Calculations on an O atom (bonded to 2 In and 2 Zn; 2.88 Å from the defect) at interstitial H (charge +1; as a hydroxyl; nearest metals Zn at 2.5 Å, Zn at 2.6 Å, In at 2.6 Å, In at 2.6 Å and In at 2.8 Å) in amorphous indium gallium zinc oxide with an atomic ratio of In:Ga:Zn = 5:1:6 with r2SCAN (remark: not checked against measurements; a learned potential made the glass; without the cell's charged background, about 0.2 eV higher per unit of positive charge; with the core hole its sign may differ) yield an initial-state O 1s binding-energy shift (relative to its element's mean in the defect-free film) of 0.14 eV and an initial-state O 1s binding-energy shift (relative to the same atom without the defect) of 0.08 eV.
With r2SCAN, we obtain for an O atom (bonded to 1 In and 3 Zn; 3.45 Å from the defect) at interstitial H (charge -1; as a hydroxyl; nearest metals Zn at 2.5 Å, Zn at 2.5 Å, Zn at 2.5 Å, Zn at 2.6 Å and Zn at 3.1 Å) in amorphous indium gallium zinc oxide with an atomic ratio of In:Ga:Zn = 1:1:4 (remark: not checked against measurements; a learned potential made the glass; metals trap two of the electrons, and in HSE06 such forms are almost never as stable as charge +1; without the cell's charged background, about 0.2 eV higher per unit of positive charge; with the core hole its sign may differ) an initial-state O 1s binding-energy shift (relative to its element's mean in the defect-free film) of 0.09 eV and an initial-state O 1s binding-energy shift (relative to the same atom without the defect) of 0.32 eV.
Calculations on an O atom (bonded to 1 In, 1 Ga and 2 Zn; 2.76 Å from the defect) at an O vacancy (charge +2; the missing O was bonded to 1 In and 2 Ga; nearest metals Ga at 2.1 Å, In at 2.2 Å, Ga at 2.4 Å, Zn at 3.0 Å and Ga at 3.0 Å) in amorphous InGaZnO₄ generated with a cooling rate of 270 K/ps with r2SCAN (remark: not checked against measurements; a learned potential made the glass; includes a lasting rearrangement of the glass; without the cell's charged background, about 0.2 eV higher per unit of positive charge; with the core hole its sign may differ) yield an initial-state O 1s binding-energy shift (relative to its element's mean in the defect-free film) of 0.44 eV and an initial-state O 1s binding-energy shift (relative to the same atom without the defect) of -0.12 eV.
Calculations on an O atom (bonded to 3 In; to 4 In without the defect; 2.29 Å from the defect) at interstitial H (charge +1; as a hydroxyl; nearest metals In at 2.5 Å, In at 2.6 Å, In at 2.7 Å, In at 2.9 Å and In at 3.1 Å) in amorphous indium gallium zinc oxide with an atomic ratio of In:Ga:Zn = 10:1:1 with r2SCAN (remark: not checked against measurements; a learned potential made the glass; includes a lasting rearrangement of the glass; without the cell's charged background, about 0.2 eV higher per unit of positive charge; with the core hole its sign may differ) yield an initial-state O 1s binding-energy shift (relative to its element's mean in the defect-free film) of 0.08 eV and an initial-state O 1s binding-energy shift (relative to the same atom without the defect) of -0.41 eV.
With r2SCAN, we obtain for an O atom (bonded to 2 In and 1 Ga; 3.71 Å from the defect) at an O vacancy (charge +2; the missing O was bonded to 1 In and 2 Ga; nearest metals In at 1.8 Å, Ga at 1.9 Å, Ga at 2.2 Å, Ga at 3.5 Å and Zn at 3.7 Å) in amorphous indium gallium zinc oxide with an atomic ratio of In:Ga:Zn = 1:2:1 (remark: not checked against measurements; a learned potential made the glass; includes a lasting rearrangement of the glass; without the cell's charged background, about 0.2 eV higher per unit of positive charge; with the core hole its sign may differ) an initial-state O 1s binding-energy shift (relative to its element's mean in the defect-free film) of -0.46 eV and an initial-state O 1s binding-energy shift (relative to the same atom without the defect) of -0.18 eV.
With r2SCAN, we obtain for interstitial H (charge -1) in amorphous oxide of In and Zn in the atomic ratio 5:1 (remark: not checked against measurements; a learned potential made the glass; without the cell's charged background, about 0.2 eV higher per unit of positive charge; with the core hole its sign may differ; some sites include a lasting rearrangement of the glass; most sites probably have a lower form) an initial-state O 1s binding-energy shift (averaged over the O within 4 Å of the defect, relative to the same atoms without it, mean over 8 sites) of -0.09 eV, an initial-state O 1s binding-energy shift (averaged over the O within 4 Å of the defect, relative to the same atoms without it, lowest of 8 sites) of -0.24 eV and an initial-state O 1s binding-energy shift (averaged over the O within 4 Å of the defect, relative to the same atoms without it, highest of 8 sites) of 0.01 eV.
Calculations on an O atom (bonded to 3 In and 1 Zn; 3.55 Å from the defect) at interstitial H (charge -1; as a hydroxyl; nearest metals Zn at 2.6 Å, In at 2.8 Å, In at 2.9 Å, In at 3.1 Å and In at 3.1 Å) in amorphous indium gallium zinc oxide with an atomic ratio of In:Ga:Zn = 5:1:3 with r2SCAN (remark: not checked against measurements; a learned potential made the glass; metals trap two of the electrons, and in HSE06 such forms are almost never as stable as charge +1; includes a lasting rearrangement of the glass; without the cell's charged background, about 0.2 eV higher per unit of positive charge; with the core hole its sign may differ) yield an initial-state O 1s binding-energy shift (relative to its element's mean in the defect-free film) of 0.02 eV and an initial-state O 1s binding-energy shift (relative to the same atom without the defect) of -0.09 eV.
With r2SCAN, we obtain for an O atom (bonded to 2 In and 1 Ga; 2.80 Å from the defect) at interstitial H (charge -1; as H on metal; nearest metals In at 1.8 Å, In at 1.9 Å, Ga at 3.1 Å, In at 3.2 Å and In at 3.4 Å) in amorphous In-Ga oxide (In:Ga = 3:1) (remark: not checked against measurements; a learned potential made the glass; usually not the lowest form at this charge; includes a lasting rearrangement of the glass; without the cell's charged background, about 0.2 eV higher per unit of positive charge; with the core hole its sign may differ) an initial-state O 1s binding-energy shift (relative to its element's mean in the defect-free film) of -0.38 eV and an initial-state O 1s binding-energy shift (relative to the same atom without the defect) of -0.02 eV.